Computed values

We ran r2SCAN+rVV10 on GeIn2MgN4 in No. 31 (temperature: 300) and found that its lattice thermal conductivity in its best direction at 300 K by the Boltzmann equation in r2SCAN is 52.70 W/(m K), its mean lattice thermal conductivity with one isotope of each element at 300 K by the Boltzmann equation in r2SCAN is 47.94 W/(m K), its share of the heat-carrying phonons' scattering that is by four-phonon collisions at 300 K by the Boltzmann equation in r2SCAN is 3.4 %, its free path beyond which half of the heat is carried at 300 K by the Boltzmann equation in r2SCAN is 346.5 nm, its lattice thermal conductivity along a at 300 K by the Boltzmann equation in r2SCAN is 52.70 W/(m K) and its lattice thermal conductivity along b at 300 K by the Boltzmann equation in r2SCAN is 43.14 W/(m K).